Calculated properties

Task: estimate the r2SCAN+rVV10 result for melt-quenched amorphous Si0.69Ti0.13B0.11Al0.07Ox (remark: a learned potential made the glass; this method failed its lab check; its conductivities tend to be low).
Answer: Allen-Feldman thermal conductivity at 300 K 0.858 W/(m K) and thermal diffusivity at 300 K 0.484 mm²/s

Q: What does r2SCAN+rVV10 give for melt-quenched amorphous Se0.76Sb0.17Ga0.07 (remark: a learned potential made the glass; this method failed its lab check; its conductivities tend to be low)?
A: The Allen-Feldman thermal conductivity at 300 K is 0.147 W/(m K) and the thermal diffusivity at 300 K is 0.110 mm²/s.

Q: What does r2SCAN+rVV10 give for melt-quenched amorphous Se0.41Te0.28Sb0.19Si0.12 (remark: a learned potential made the glass; this method failed its lab check; its conductivities tend to be low)?
A: The Allen-Feldman thermal conductivity at 300 K is 0.131 W/(m K) and the thermal diffusivity at 300 K is 0.109 mm²/s.

Task: estimate the r2SCAN+rVV10 result for melt-quenched amorphous Se0.75Sb0.16Sn0.09 (remark: a learned potential made the glass; this method failed its lab check; its conductivities tend to be low).
Answer: Allen-Feldman thermal conductivity at 300 K 0.146 W/(m K) and thermal diffusivity at 300 K 0.111 mm²/s

Q: What does r2SCAN+rVV10 give for melt-quenched amorphous La0.64Mg0.29Si0.07Ox (remark: a learned potential made the glass; this method failed its lab check; its conductivities tend to be low)?
A: The Allen-Feldman thermal conductivity at 300 K is 0.777 W/(m K) and the thermal diffusivity at 300 K is 0.355 mm²/s.

Task: estimate the r2SCAN+rVV10 result for melt-quenched amorphous tin gallium indium oxide (Ga/(Sn+Ga+In) = 0.15, In/(Sn+Ga+In) = 0.14) (remark: a learned potential made the glass; this method failed its lab check; its conductivities tend to be low).
Answer: Allen-Feldman thermal conductivity at 300 K 0.805 W/(m K) and thermal diffusivity at 300 K 0.326 mm²/s

Task: estimate the r2SCAN+rVV10 result for melt-quenched amorphous silicon yttrium oxynitride (Si0.86Y0.14O0.397N1.022) (remark: a learned potential made the glass; this method failed its lab check; its conductivities tend to be low).
Answer: Allen-Feldman thermal conductivity at 300 K 1.09 W/(m K) and thermal diffusivity at 300 K 0.530 mm²/s

Q: What does r2SCAN+rVV10 give for amorphous Ge25Sb16Se59 (remark: a learned potential made the glass; this method failed its lab check; its conductivities tend to be low)?
A: The Allen-Feldman thermal conductivity at 300 K is 0.158 W/(m K) and the thermal diffusivity at 300 K is 0.118 mm²/s.

Q: What does r2SCAN+rVV10 give for melt-quenched amorphous Te0.63Ge0.25Sn0.12 (remark: a learned potential made the glass; this method failed its lab check; its conductivities tend to be low)?
A: The Allen-Feldman thermal conductivity at 300 K is 0.150 W/(m K) and the thermal diffusivity at 300 K is 0.123 mm²/s.

Q: What does r2SCAN+rVV10 give for melt-quenched amorphous Te0.52S0.43Ge0.05 (remark: a learned potential made the glass; this method failed its lab check; its conductivities tend to be low)?
A: The Allen-Feldman thermal conductivity at 300 K is 0.136 W/(m K) and the thermal diffusivity at 300 K is 0.110 mm²/s.

Task: estimate the r2SCAN+rVV10 result for melt-quenched amorphous Si0.51Sr0.34Al0.15Ox (remark: a learned potential made the glass; this method failed its lab check; its conductivities tend to be low).
Answer: Allen-Feldman thermal conductivity at 300 K 0.666 W/(m K) and thermal diffusivity at 300 K 0.347 mm²/s

Task: estimate the r2SCAN+rVV10 result for melt-quenched amorphous Se0.75Ge0.16S0.09 (remark: a learned potential made the glass; this method failed its lab check; its conductivities tend to be low).
Answer: Allen-Feldman thermal conductivity at 300 K 0.127 W/(m K) and thermal diffusivity at 300 K 0.101 mm²/s

Q: What does r2SCAN+rVV10 give for melt-quenched amorphous S0.76As0.24 (remark: a learned potential made the glass; this method failed its lab check; its conductivities tend to be low)?
A: The Allen-Feldman thermal conductivity at 300 K is 0.167 W/(m K) and the thermal diffusivity at 300 K is 0.120 mm²/s.

Q: What does r2SCAN+rVV10 give for melt-quenched amorphous Ti0.49Hf0.28Ta0.23Ox (remark: a learned potential made the glass; this method failed its lab check; its conductivities tend to be low)?
A: The Allen-Feldman thermal conductivity at 300 K is 0.859 W/(m K) and the thermal diffusivity at 300 K is 0.344 mm²/s.

Task: estimate the r2SCAN+rVV10 result for melt-quenched amorphous Te0.45Sb0.28Ge0.21Si0.06 (remark: a learned potential made the glass; this method failed its lab check; its conductivities tend to be low).
Answer: Allen-Feldman thermal conductivity at 300 K 0.144 W/(m K) and thermal diffusivity at 300 K 0.118 mm²/s

Q: What does r2SCAN+rVV10 give for melt-quenched amorphous Te0.53Sb0.33Ge0.14 (remark: a learned potential made the glass; this method failed its lab check; its conductivities tend to be low)?
A: The Allen-Feldman thermal conductivity at 300 K is 0.162 W/(m K) and the thermal diffusivity at 300 K is 0.135 mm²/s.

Task: estimate the r2SCAN+rVV10 result for melt-quenched amorphous Te0.35Sb0.34Ge0.31 (remark: a learned potential made the glass; this method failed its lab check; its conductivities tend to be low).
Answer: Allen-Feldman thermal conductivity at 300 K 0.163 W/(m K) and thermal diffusivity at 300 K 0.127 mm²/s

Q: What does r2SCAN+rVV10 give for amorphous Hf54Al46 oxide (remark: a learned potential made the glass; this method failed its lab check; its conductivities tend to be low)?
A: The Allen-Feldman thermal conductivity at 300 K is 0.845 W/(m K) and the thermal diffusivity at 300 K is 0.339 mm²/s.

Q: What does r2SCAN+rVV10 give for melt-quenched amorphous silicon-nitrogen (72 at.% Si and 28 at.% N, ρ = 2.377 g/cm³) (remark: a learned potential made the glass; this method failed its lab check; its conductivities tend to be low)?
A: The Allen-Feldman thermal conductivity at 300 K is 0.790 W/(m K) and the thermal diffusivity at 300 K is 0.459 mm²/s.

Q: What does r2SCAN+rVV10 give for melt-quenched amorphous Na2O-K2O-BaO-P2O5 (molar ratio 14.7:16.2:18.4:50.7) (remark: a learned potential made the glass; this method failed its lab check; its conductivities tend to be low)?
A: The Allen-Feldman thermal conductivity at 300 K is 0.408 W/(m K) and the thermal diffusivity at 300 K is 0.216 mm²/s.

Q: What does r2SCAN+rVV10 give for melt-quenched amorphous silicon-sulfur (50 at.% Si and 50 at.% S) (remark: a learned potential made the glass; this method failed its lab check; its conductivities tend to be low)?
A: The Allen-Feldman thermal conductivity at 300 K is 0.333 W/(m K) and the thermal diffusivity at 300 K is 0.249 mm²/s.

Q: What does r2SCAN+rVV10 give for melt-quenched amorphous SiNH (atomic ratio Si:N:H = 74:17:9, ρ = 2.413 g/cm³) (remark: a learned potential made the glass; this method failed its lab check; its conductivities tend to be low)?
A: The Allen-Feldman thermal conductivity at 300 K is 0.720 W/(m K) and the thermal diffusivity at 300 K is 0.398 mm²/s.

Q: What does r2SCAN+rVV10 give for melt-quenched amorphous silicon-boron-carbon-nitrogen (48 at.% Si, 17 at.% B, 24 at.% C and 11 at.% N, ρ = 2.721 g/cm³) (remark: a learned potential made the glass; this method failed its lab check; its conductivities tend to be low)?
A: The Allen-Feldman thermal conductivity at 300 K is 1.06 W/(m K) and the thermal diffusivity at 300 K is 0.501 mm²/s.

Q: What does r2SCAN+rVV10 give for amorphous Ge9As5Sb5Se81 (remark: a learned potential made the glass; this method failed its lab check; its conductivities tend to be low)?
A: The Allen-Feldman thermal conductivity at 300 K is 0.132 W/(m K) and the thermal diffusivity at 300 K is 0.103 mm²/s.

Task: estimate the r2SCAN+rVV10 result for melt-quenched amorphous Ta0.52Ba0.19Ti0.17Zr0.12Ox (remark: a learned potential made the glass; this method failed its lab check; its conductivities tend to be low).
Answer: Allen-Feldman thermal conductivity at 300 K 0.646 W/(m K) and thermal diffusivity at 300 K 0.297 mm²/s

Task: estimate the r2SCAN+rVV10 result for melt-quenched amorphous Se0.57S0.27Ge0.16 (remark: a learned potential made the glass; this method failed its lab check; its conductivities tend to be low).
Answer: Allen-Feldman thermal conductivity at 300 K 0.128 W/(m K) and thermal diffusivity at 300 K 0.0999 mm²/s

Task: estimate the r2SCAN+rVV10 result for amorphous La38Ti33Zr29 oxide (remark: a learned potential made the glass; this method failed its lab check; its conductivities tend to be low).
Answer: Allen-Feldman thermal conductivity at 300 K 0.841 W/(m K) and thermal diffusivity at 300 K 0.360 mm²/s

Task: estimate the r2SCAN+rVV10 result for melt-quenched amorphous Al0.39Ta0.31Ti0.3Ox (remark: a learned potential made the glass; this method failed its lab check; its conductivities tend to be low).
Answer: Allen-Feldman thermal conductivity at 300 K 0.942 W/(m K) and thermal diffusivity at 300 K 0.388 mm²/s

Task: estimate the r2SCAN+rVV10 result for melt-quenched amorphous Si0.61P0.25Al0.14Ox (remark: a learned potential made the glass; the cells have voids; this method failed its lab check; its conductivities tend to be low).
Answer: Allen-Feldman thermal conductivity at 300 K 0.847 W/(m K) and thermal diffusivity at 300 K 0.503 mm²/s

Q: What does r2SCAN+rVV10 give for melt-quenched amorphous Ge0.5Pb0.5Ox (remark: a learned potential made the glass; this method failed its lab check; its conductivities tend to be low)?
A: The Allen-Feldman thermal conductivity at 300 K is 0.397 W/(m K) and the thermal diffusivity at 300 K is 0.204 mm²/s.

Q: What does r2SCAN+rVV10 give for amorphous As36Se64 (remark: a learned potential made the glass; this method failed its lab check; its conductivities tend to be low)?
A: The Allen-Feldman thermal conductivity at 300 K is 0.150 W/(m K) and the thermal diffusivity at 300 K is 0.112 mm²/s.

Task: estimate the r2SCAN+rVV10 result for melt-quenched amorphous Ge0.35Se0.35As0.3 (remark: a learned potential made the glass; this method failed its lab check; its conductivities tend to be low).
Answer: Allen-Feldman thermal conductivity at 300 K 0.186 W/(m K) and thermal diffusivity at 300 K 0.127 mm²/s